Simulation summary

underdense amorphous InGaZnO4 of density 5.24 g/cm³, O atom (bonded to 1 Ga and 2 Zn; 3.95 Å from the defect) at an O vacancy (charge 0; the missing O was bonded to 2 In and 2 Zn; nearest metals In at 1.8 Å, In at 2.2 Å, Zn at 2.5 Å and Zn at 2.6 Å) | r2SCAN (remark: not checked against measurements; a learned potential made the glass; with the core hole its sign may differ) | O 1s binding energy shift in the initial-state approximation, relative to the O mean in the pristine film: -0.12 eV | defect-induced initial-state shift in the O 1s binding energy of the same atom: 0.00 eV